DFT results

Crystal & System & Functional & Remark & Result \\
\hline
conversion of aqueous [Ca(H2O)9]²⁺ to [Ca(HO2)(H2O)6]⁺ with uptake of one HO2⁻ and loss of 3 H2O & ligand, in any protonation state: peroxide & ωB97M-V/SMD//B3LYP-D4 with no outer waters & this method missed its lab check; the method's mean absolute error on like measurements is 8.1 log units & log10 of the binding constant at 25 °C 10.5; standard Gibbs energy of reaction at 25 °C -59.9 kJ/mol \\
NH3 binding to [Co(NH3)5(H2O)]²⁺ in water (giving [Co(NH3)6]²⁺ + H2O) & - & ωB97M-V/C-PCM//B3LYP-D4 with no outer waters & the same calculation in ωB97M-V/SMD missed its lab check & log10 of the binding constant at 25 °C 1.0 \\
reaction of [Ru(H2O)6]³⁺ with NH3 in water to yield [Ru(NH3)(H2O)5]³⁺ and H2O & - & ωB97M-V/SMD//B3LYP-D4 with 12 explicit outer waters & this method missed its lab check; the method's mean absolute error on like measurements is 1.8 log units & log10 of the binding constant at 25 °C 10.5; standard Gibbs energy of reaction at 25 °C -59.9 kJ/mol \\
reaction [Sc(H2O)7]³⁺ + C4H4O6²⁻ ⇌ [Sc(C4H4O6)(H2O)4]⁺ + 3 H2O in aqueous solution & ligand, in any protonation state: L-tartrate & PBE0-D3(BJ)/SMD//B3LYP-D4 with 12 explicit outer waters & the same calculation in ωB97M-V/SMD missed its lab check; the method's mean absolute error on like measurements is 2.2 log units & log10 of the binding constant at 25 °C 9.7 \\
conversion of aqueous [Zn(H2O)6]²⁺ to [Zn(C3H6NO3)(H2O)4]⁺ with uptake of one C3H6NO3⁻ and loss of 2 H2O & ligand, in any protonation state: L-serinate & ωB97M-V/SMD//B3LYP-D4 with 12 explicit outer waters plus a DLPNO-CCSD(T) correction found without them & the same calculation in ωB97M-V/SMD missed its lab check; the method's mean absolute error on like measurements is 2.3 log units & log10 of the binding constant at 25 °C 8.6 \\
ligand substitution reaction of [Ca(H2O)9]²⁺ with C6H5O7³⁻ that produces [Ca(C6H5O7)(H2O)5]⁻ and 4 H2O in aqueous medium & ligand, in any protonation state: citrate & ωB97M-V/SMD//B3LYP-D4 with no outer waters & this method missed its lab check; the method's mean absolute error on like measurements is 8.1 log units & log10 of the binding constant at 25 °C 16.8; standard Gibbs energy of reaction at 25 °C -95.9 kJ/mol \\
the aqueous equilibrium [Sn(H2O)5]²⁺ + C3H3N2⁻ ⇌ [Sn(C3H4N2)(OH)(H2O)2]⁺ + 2 H2O & ligand, in any protonation state: pyrazole & r2SCAN-D4/SMD//B3LYP-D4 with no outer waters & the same calculation in ωB97M-V/SMD missed its lab check; the method's mean absolute error on like measurements is 8.8 log units & log10 of the binding constant at 25 °C 22.8 \\
the aqueous equilibrium [Ni(H2O)6]²⁺ + C3H5O3⁻ ⇌ [Ni(C3H5O3)(H2O)4]⁺ + 2 H2O & ligand, in any protonation state: L-lactate & LC-ωPBE-D3(BJ)/SMD//B3LYP-D4 with no outer waters & the same calculation in ωB97M-V/SMD missed its lab check; the method's mean absolute error on like measurements is 8.8 log units & log10 of the binding constant at 25 °C 8.0 \\
[Cu(H2O)4]⁺(aq) + C5H8NO2⁻(aq) ⇌ [Cu(C5H8NO2)(H2O)](aq) + 3 H2O & ligand, in any protonation state: L-prolinate & PBE0-D3(BJ)/SMD//B3LYP-D4 with 12 explicit outer waters & the same calculation in ωB97M-V/SMD missed its lab check; the method's mean absolute error on like measurements is 2.2 log units & log10 of the binding constant at 25 °C 6.6 \\
reaction [Mg(H2O)6]²⁺ + SO4²⁻ ⇌ [Mg(SO4)(H2O)5] + H2O in aqueous solution & ligand, in any protonation state: sulfate & ωB97M-V/C-PCM//B3LYP-D4 with no outer waters & the same calculation in ωB97M-V/SMD missed its lab check & log10 of the binding constant at 25 °C 14.6 \\
aqueous equilibrium [LaF4(H2O)3]⁻ + F⁻ ⇌ [LaF5(H2O)]²⁻ + 2 H2O & - & ωB97M-V/SMD//B3LYP-D4 with 12 explicit outer waters & this method missed its lab check; the method's mean absolute error on like measurements is 1.8 log units & log10 of the binding constant at 25 °C -5.0; standard Gibbs energy of reaction at 25 °C 28.3 kJ/mol \\
formation of [In(CH3N5)(OH)(H2O)4]²⁺ from [In(H2O)6]³⁺ and CH2N5⁻ in aqueous solution with release of H2O & ligand, in any protonation state: 5-aminotetrazolate & ωB97M-V/SMD//B3LYP-D4 with 12 explicit outer waters plus a DLPNO-CCSD(T) correction found without them & the same calculation in ωB97M-V/SMD missed its lab check; the method's mean absolute error on like measurements is 2.3 log units & log10 of the binding constant at 25 °C 4.6 \\
reaction [Al(H2O)6]³⁺ + C6H4O2²⁻ ⇌ [Al(C6H4O2)(H2O)4]⁺ + 2 H2O in aqueous solution & ligand, in any protonation state: catecholate & ωB97M-V/SMD//B3LYP-D4 with no outer waters & this method missed its lab check; the method's mean absolute error on like measurements is 8.1 log units & log10 of the binding constant at 25 °C 41.8; standard Gibbs energy of reaction at 25 °C -238.7 kJ/mol \\
N2H4 binding to [Co(H2O)6]²⁺ in water (giving [Co(N2H4)(H2O)5]²⁺ + H2O) & ligand, in any protonation state: hydrazine & LC-ωPBE-D3(BJ)/SMD//B3LYP-D4 with no outer waters & the same calculation in ωB97M-V/SMD missed its lab check; the method's mean absolute error on like measurements is 8.8 log units & log10 of the binding constant at 25 °C 5.4 \\
formation of [Pb(C6H5N3)(H2O)4]²⁺ from [Pb(H2O)6]²⁺ and C6H5N3 with release of 2 H2O in aqueous solution & ligand, in any protonation state: benzotriazole & ωB97M-V/SMD//B3LYP-D4 with no outer waters & this method missed its lab check; the method's mean absolute error on like measurements is 8.1 log units & log10 of the binding constant at 25 °C -1.6; standard Gibbs energy of reaction at 25 °C 9.2 kJ/mol \\
reaction [Al(C3H2O4)(H2O)4]⁺ + C3H2O4²⁻ ⇌ [Al(C3H2O4)2(H2O)2]⁻ + 2 H2O in aqueous solution & ligand, in any protonation state: malonate & PBE0-D3(BJ)/SMD//B3LYP-D4 with 12 explicit outer waters & the same calculation in ωB97M-V/SMD missed its lab check; the method's mean absolute error on like measurements is 2.2 log units & log10 of the binding constant at 25 °C 7.7 \\